Computed values

* SrIrSiN (P4/nmm, no. 129): r2SCAN meta-GGA volumetric mass density 7.89 g/cm³, crystal binding energy relative to isolated atoms 5.76 eV/atom, DOS at the Fermi level 0.096 per eV per atom
* Cr5SiB2 (I4/mcm): r2SCAN meta-GGA volumetric mass density 6.15 g/cm³, E_hull (compound itself excluded from the hull) 27 meV per atom, crystal binding energy relative to isolated atoms 4.58 eV/atom, DOS at the Fermi level 0.34 per eV per atom
* In3GaP4 (P-43m, no. 215): r²SCAN+rVV10 volumetric mass density 4.64 g/cm³, E_hull (compound itself excluded from the hull) 18 meV per atom, crystal binding energy relative to isolated atoms 3.52 eV/atom
* Li8La4TiNb7O28 (Pm): r2SCAN meta-GGA volumetric mass density 5.16 g/cm³, E_hull (compound itself excluded from the hull) 32 meV per atom, crystal binding energy relative to isolated atoms 6.31 eV/atom, DOS at the Fermi level 0.09 per eV per atom
* Ca2OsH6 (Fm-3m): r2SCAN meta-GGA volumetric mass density 4.89 g/cm³, E_hull (compound itself excluded from the hull) -257 meV per atom, crystal binding energy relative to isolated atoms 3.63 eV/atom
* TiVO4 (P2/c, no. 13): r²SCAN+U volumetric mass density 4.49 g/cm³
* CaLaC (C2/m, no. 12): r2SCAN meta-GGA volumetric mass density 3.36 g/cm³, E_hull (compound itself excluded from the hull) 6 meV per atom, crystal binding energy relative to isolated atoms 4.73 eV/atom, DOS at the Fermi level 0.60 per eV per atom
* PrOs2 (Fd-3m): r2SCAN meta-GGA volumetric mass density 15.21 g/cm³, E_hull (compound itself excluded from the hull) 39 meV per atom, DOS at the Fermi level 1.14 per eV per atom
* HfWO4 (C2/m): r2SCAN meta-GGA volumetric mass density 10.27 g/cm³, E_hull (compound itself excluded from the hull) 139 meV per atom, crystal binding energy relative to isolated atoms 7.10 eV/atom
* FeCo3Ge (Cmcm): r2SCAN meta-GGA volumetric mass density 8.85 g/cm³, E_hull (compound itself excluded from the hull) 37 meV per atom, crystal binding energy relative to isolated atoms 4.67 eV/atom, DOS at the Fermi level 0.52 per eV per atom
* Tl8Pb (I4/mmm, no. 139): r2SCAN meta-GGA volumetric mass density 11.22 g/cm³, E_hull (compound itself excluded from the hull) 9 meV per atom, crystal binding energy relative to isolated atoms 2.16 eV/atom, DOS at the Fermi level 0.42 per eV per atom
* CaPd2As (Pnma, no. 62): r2SCAN meta-GGA volumetric mass density 7.35 g/cm³, E_hull (compound itself excluded from the hull) -6 meV per atom, crystal binding energy relative to isolated atoms 4.15 eV/atom, DOS at the Fermi level 0.40 per eV per atom
* V2OF8 (P2/c, no. 13): r²SCAN+U volumetric mass density 2.91 g/cm³, E_hull (compound itself excluded from the hull) 11 meV per atom
* TiZn2Sn (P4/mmm, no. 123): r2SCAN meta-GGA volumetric mass density 7.46 g/cm³, E_hull (compound itself excluded from the hull) 31 meV per atom, crystal binding energy relative to isolated atoms 2.93 eV/atom, DOS at the Fermi level 0.30 per eV per atom
* Pd3CuH2 (Cmmm, no. 65): r2SCAN meta-GGA volumetric mass density 10.25 g/cm³, E_hull (compound itself excluded from the hull) 52 meV per atom, crystal binding energy relative to isolated atoms 3.54 eV/atom, DOS at the Fermi level 0.28 per eV per atom
* Ca2Al2Sn2O9 (Pbcn, no. 60): r²SCAN+rVV10 volumetric mass density 4.68 g/cm³, E_hull (compound itself excluded from the hull) -6 meV per atom, crystal binding energy relative to isolated atoms 5.81 eV/atom
* Sc2InAl (Fm-3m, no. 225): r2SCAN meta-GGA volumetric mass density 4.62 g/cm³, E_hull (compound itself excluded from the hull) 53 meV per atom, crystal binding energy relative to isolated atoms 3.97 eV/atom, DOS at the Fermi level 0.46 per eV per atom
* Sc8As4Se3 (C2/m): r2SCAN meta-GGA volumetric mass density 4.65 g/cm³, E_hull (compound itself excluded from the hull) 52 meV per atom, crystal binding energy relative to isolated atoms 5.00 eV/atom, DOS at the Fermi level 0.48 per eV per atom
* Sc4SiN3 (P2_1/m, no. 11), spin-unpolarized: HSE06 hybrid DFT volumetric mass density 3.96 g/cm³
* Fe3NiP2 (P-62m, no. 189): r2SCAN meta-GGA volumetric mass density 7.24 g/cm³, E_hull (compound itself excluded from the hull) 5 meV per atom, crystal binding energy relative to isolated atoms 4.61 eV/atom, DOS at the Fermi level 0.43 per eV per atom
* spinel cadmium chromium sulfide: r2SCAN meta-GGA volumetric mass density 4.21 g/cm³, E_hull (compound itself excluded from the hull) -38 meV per atom, crystal binding energy relative to isolated atoms 3.85 eV/atom; vs experiment: density 4.259 g/cm³ (spinel, theoretical full density)
* Ni(NH3)2C2O4 (C2/c): r²SCAN+rVV10 volumetric mass density 2.04 g/cm³, E_hull (compound itself excluded from the hull) 36 meV per atom, crystal binding energy relative to isolated atoms 4.51 eV/atom
* Zr2IrAl3 (P6_3/mmc, no. 194): r2SCAN meta-GGA volumetric mass density 7.40 g/cm³, E_hull (compound itself excluded from the hull) 11 meV per atom, crystal binding energy relative to isolated atoms 5.72 eV/atom, DOS at the Fermi level 0.53 per eV per atom
* V4O9 (Pnma): r2SCAN meta-GGA volumetric mass density 3.85 g/cm³, E_hull (compound itself excluded from the hull) 7 meV per atom, crystal binding energy relative to isolated atoms 5.96 eV/atom, DOS at the Fermi level 0.11 per eV per atom; vs experiment: density 3.77 g/cm³ (orthorhombic, X-ray density)
* NiH6C4O6 (P21/c): r²SCAN+rVV10 volumetric mass density 2.40 g/cm³, E_hull (compound itself excluded from the hull) 145 meV per atom, crystal binding energy relative to isolated atoms 4.78 eV/atom
* Y2MnRu3 (P6_3/mmc, no. 194): r2SCAN meta-GGA volumetric mass density 8.31 g/cm³, E_hull (compound itself excluded from the hull) -2 meV per atom, crystal binding energy relative to isolated atoms 5.37 eV/atom, DOS at the Fermi level 0.77 per eV per atom
* Mg2Ge2SbP3 (C2): r2SCAN meta-GGA volumetric mass density 3.52 g/cm³, E_hull (compound itself excluded from the hull) 74 meV per atom, crystal binding energy relative to isolated atoms 3.29 eV/atom
* C5H8S2 (P2_1/c, no. 14): r²SCAN+D4 volumetric mass density 1.49 g/cm³, E_hull (compound itself excluded from the hull) 187 meV per atom
* Al2Zr5N3 (R-3m, no. 166): r2SCAN meta-GGA volumetric mass density 5.92 g/cm³, E_hull (compound itself excluded from the hull) 50 meV per atom, crystal binding energy relative to isolated atoms 6.35 eV/atom, DOS at the Fermi level 0.38 per eV per atom
* Sr2SF2 (P-3m1, no. 164): r2SCAN meta-GGA volumetric mass density 3.94 g/cm³, E_hull (compound itself excluded from the hull) 27 meV per atom, crystal binding energy relative to isolated atoms 5.16 eV/atom
* CuNbF6 (P42/mcm): r²SCAN+rVV10 volumetric mass density 4.64 g/cm³, E_hull (compound itself excluded from the hull) 58 meV per atom, crystal binding energy relative to isolated atoms 4.84 eV/atom
* SrCeH4 (P4/mmm, no. 123): r2SCAN meta-GGA volumetric mass density 4.18 g/cm³, E_hull (compound itself excluded from the hull) 38 meV per atom, crystal binding energy relative to isolated atoms 3.15 eV/atom, DOS at the Fermi level 0.30 per eV per atom